Formula, Space group, Method, Result
RhPt3Ga, Cmcm, r²SCAN, 4p-projected electron count per Ga site in the occupied bands 2.2; occupied Ga 4p band center relative to the Fermi level -4.79 eV
Ni12SnSb3, P4/mmm, r²SCAN, 5s-projected electron count per Sb site in the occupied bands 1.6; occupied Sb 5s band center relative to the Fermi level -11.13 eV; 5p-projected electron count per Sb site in the occupied bands 3.5; occupied Sb 5p band center relative to the Fermi level -5.53 eV
Ca2YAgTe4, P2/m, r2SCAN+rVV10, 4d-projected electron count per Ag site in the occupied bands 9.9; band center ε_4d − E_VBM of occupied Ag states -3.43 eV; 4d-projected electron count per Y site in the occupied bands 1.8; 5s-projected electron count per Te site in the occupied bands 1.8; band center ε_5s − E_VBM of occupied Te states -10.76 eV; 5p-projected electron count per Te site in the occupied bands 5.1
C42H18F8O4, P-1, r2SCAN+rVV10, 2p-projected electron count per C site in the occupied bands 2.6; band center ε_2p − E_VBM of occupied C states -5.53 eV; 1s-projected electron count per H site in the occupied bands 0.7; band center ε_1s − E_VBM of occupied H states -6.25 eV; 2p-projected electron count per O site in the occupied bands 4.5; band center ε_2p − E_VBM of occupied O states -3.84 eV
Th2ZrB6C3, P6/mmm, r²SCAN, 2p-projected electron count per B site in the occupied bands 2.4; occupied B 2p band center relative to the Fermi level -4.97 eV; 2p-projected electron count per C site in the occupied bands 3.2; occupied C 2p band center relative to the Fermi level -4.83 eV
YPt9Sn2, P4/mmm, r²SCAN, 4d-projected electron count per Y site in the occupied bands 2.2; occupied Y 4d band center relative to the Fermi level -3.46 eV; 5d-projected electron count per Pt site in the occupied bands 9.0; occupied Pt 5d band center relative to the Fermi level -3.27 eV; 5s-projected electron count per Sn site in the occupied bands 1.4; occupied Sn 5s band center relative to the Fermi level -8.13 eV
RbLiWS4, P2_1/m, r2SCAN+rVV10, 4p-projected electron count per Rb site in the occupied bands 6.0; band center ε_4p − E_VBM of occupied Rb states -10.28 eV; 5d-projected electron count per W site in the occupied bands 4.6; 3p-projected electron count per S site in the occupied bands 4.6; band center ε_3p − E_VBM of occupied S states -2.14 eV
Sc3Hf2Zn3, Immm, r²SCAN, 3d-projected electron count per Sc site in the occupied bands 2.1; occupied Sc 3d band center relative to the Fermi level -1.53 eV; 5d-projected electron count per Hf site in the occupied bands 3.3; occupied Hf 5d band center relative to the Fermi level -1.67 eV; 3d-projected electron count per Zn site in the occupied bands 9.9; occupied Zn 3d band center relative to the Fermi level -7.30 eV